Computed values

Crystal	Symmetry	Functional	Density [g/cm³]	Mean distance to the nearest neighbour [Å]	Lattice constant a [Å]	Mean distance from the Nb site to its 8 nearest neighbours [Å]
cubic Al1 Co1 Nb2	#216	GGA-PBE	7.252	2.724	6.290	2.724